Simulation summary

[r²SCAN] Li2B2S5 (space group #63), Ge-on-B substitution, 1-in-8 replacement: total spin moment per cell = 1 μ_B, max. atomic spin moment ms = 0.203 μ_B
[r²SCAN] Fe4Co (space group P-3m1), (0001) surface, 19.2 Å film: surface energy γ = 3.18 J/m^2
[vdW-DF2] Ba5Sb3 (space group #193): density of states within about 0.4 eV of the Fermi energy = 0.408 states/eV per atom
[HSE12s] YLa4Se5(001) (space group #87), film 11.9 angstroms in thickness: calculated band gap Eg = 0.00 eV